Computed values

Na2CdBr2Cl2 [Cmmm] by SCAN+rVV10 → formation energy referenced to the Cmmm phases of Na₂CdBr₄ and Na₂CdCl₄ -7.887 meV atom⁻¹